First-principles data

According to r2SCAN+U, FeF4 in P212121 has an average Bader volume of Fe of 6.5 Å3 and an average Bader volume of F of 13.7 Å3.
According to r2SCAN shifted to the HSE06 gap, Ra2CmO4 in Pbam has a calculated optical absorption onset relative to E_g of 0.15 eV, a direct absorption edge (α = 10 μm⁻¹) of 1.89 eV, a direct absorption coefficient at 589 nm of 5.4 per μm and an ideal solar cell efficiency for a 0.5 μm thick absorber with direct absorption only of 23.9 %.
At the r2SCAN + SOC level, C13H15ClN2O4 in P-1 shows a SOC-induced valence-band spin splitting of 0.00 meV, a k-linear spin-splitting coefficient of the valence band of 0.00 eV Å, an energy separation of the spin-split conduction bands of 0.00 meV and a SOC-induced spin-splitting parameter α (conduction band) of 0.00 eV Å.
At the DFT-r2SCAN level, SrMgAl in Imma, #74 shows a free-carrier plasma frequency of 4.65 eV, a r.m.s. Fermi speed of 6.14 ×10⁵ m/s, an electrical resistivity times electron MFP of 14.8 ×10⁻¹⁶ Ω m², a lowest plasma frequency ω_p of 3.96 eV, a maximum plasma frequency of 5.54 eV and a ρλ product along the best axis of 11.3 ×10⁻¹⁶ Ω m².
At the r2SCAN+rVV10 level, the 121Sb Mössbauer spectrum of PdSb2F12 in P-1 shows an isomer shift (IS) at the Sb site relative to InSb of 9.40 mm/s, a nuclear quadrupole coupling constant of antimony of 3.83 mm/s, a V_zz at the Sb nucleus of -8.73 ×10²¹ V/m² and a Sb quadrupolar asymmetry parameter η_Q of 0.89.
At the DFT-r2SCAN level, Sc3AlO6 in R-3, #148 shows a formation energy relative to the convex hull of 0.0 meV atom⁻¹, an atomization energy per atom of 6.99 eV/atom and a crystal density of 3.90 g/cm3.
At the r2SCAN+rVV10 level, C13H15NO in P-1, #2 shows a formation energy relative to the convex hull of 104 meV atom⁻¹, an atomization energy per atom of 4.92 eV/atom and a crystal density of 1.35 g/cm3.
According to DFT-r2SCAN, MgRuAl4 in Pmma has an ε_2^inter(0.5 eV) of 37, an ε_2^inter(0.75 eV) of 23, an ε_2^inter(1 eV) of 20, an ε_2^inter(1.25 eV) of 20, an ε_2^inter(1.5 eV) of 24 and an ε_2^inter(2 eV) of 32.
According to r2SCAN+U, BaNiReO6 in C2 has a closest Re–O contact distance of 1.82 Å, a closest Ni–O contact distance of 1.85 Å and a closest Ba–O contact distance of 2.66 Å.
At the DFT-r2SCAN level, Ti4NbNi in P4/mmm shows an ε_2^inter(3 eV) of 16 and an ε_2^inter(5 eV) of 8.2.
According to DFT-r2SCAN, K2Cd3O4 in C2/c, #15 has an electron m* at 22° relative to the c axis of 0.32 m_e, an electron effective mass along the b axis of 0.33 m_e and an effective mass of electrons at an angle of 15° to [101] of 0.34 m_e.
According to DFT-r2SCAN, Y3CSe2 in Immm, #71 has an average Bader volume of Y of 15.2 Å3, an average Bader volume of C of 23.1 Å3 and an average Bader volume of Se of 30.1 Å3.
At the DFT-r2SCAN level, YPt2Al in Pnma, #62 shows an average Bader volume of Y of 14.4 Å3, an average Bader volume of Pt of 26.1 Å3 and an average Bader volume of Al of 6.2 Å3.
At the DFT-r2SCAN level, Ag6SnSb in Pmm2 shows a Fermi-level DOS including spin-orbit effects of 0.22 per eV per atom.
At the DFT-r2SCAN level, WNiRh2 in Pmmn, #59 shows a single-crystal elastic constant C44 of 101 GPa, a single-crystal elastic constant C55 of 95.6 GPa and a single-crystal elastic constant C66 of 95.8 GPa.
According to r2SCAN+rVV10, C12H11Cl2N5O2 in P-1, #2 has an average Bader charge of C of 0.49 e, an average Bader charge of H of 0.13 e, an average Bader charge of O of -1.03 e, an average Bader charge of N of -0.97 e and an average Bader charge of Cl of -0.21 e.
According to DFT-r2SCAN, NiIr3 in P4/mmm, #123 has a free-carrier plasma frequency of 7.45 eV, a r.m.s. Fermi speed of 5.47 ×10⁵ m/s, an electrical resistivity times electron MFP of 5.23 ×10⁻¹⁶ Ω m², a lowest plasma frequency ω_p of 6.91 eV, a maximum plasma frequency of 7.71 eV and a ρλ product along the best axis of 4.94 ×10⁻¹⁶ Ω m².
According to DFT-r2SCAN, La2MgGa4Al3 in P-4m2, #115 has a single-crystal elastic constant C11 of 106 GPa, a single-crystal elastic constant C12 of 45.2 GPa, a single-crystal elastic constant C13 of 54.5 GPa, a single-crystal elastic constant C33 of 114 GPa, a single-crystal elastic constant C44 of 51.6 GPa and a single-crystal elastic constant C66 of 44.0 GPa.
According to r2SCAN+rVV10, Cu2CdI4 in P-42m, #111 has a formation energy relative to the convex hull of 32 meV atom⁻¹, an atomization energy per atom of 2.58 eV/atom, a crystal density of 5.49 g/cm3 and a SOC-corrected formation energy of -0.368 eV/atom.
According to DFT-r2SCAN, Rb2SiH2F4 in C2/m, #12 has a shear modulus μ of 12.3 GPa, a tensile modulus of 31.8 GPa, a Poisson coefficient of 0.29, a crystal density of 3.45 g/cm3, an inverse volume compressibility of 23.3 GPa and an A_U of 2.7.
At the DFT-r2SCAN level, ZrTa5Ru6 in P2/m shows a Fermi-level DOS including spin-orbit effects of 0.62 per eV per atom and a cohesion energy calculated with SO coupling of 7.07 eV/atom.
At the DFT-r2SCAN level, LaPdPtAl in R3m shows an average Bader volume of La of 21.8 Å3, an average Bader volume of Pd of 24.1 Å3, an average Bader volume of Pt of 28.7 Å3 and an average Bader volume of Al of 8.8 Å3.
According to DFT-r2SCAN, the Mössbauer hyperfine parameters of 99Ru in CaRu2Ge2 in Fddd, #70 has a Ru Mössbauer shift δ (w.r.t. Ru metal) of -0.38 mm/s, a nuclear quadrupole coupling constant of ruthenium of 0.71 mm/s, a V_zz at the Ru nucleus of 9.19 ×10²¹ V/m² and a Ru quadrupolar asymmetry parameter η_Q of 0.01.
At the DFT-r2SCAN level, SmAgSi in P-62m, #189 shows a resistivity–mean free path product along the worst axis of 149 ×10⁻¹⁶ Ω m².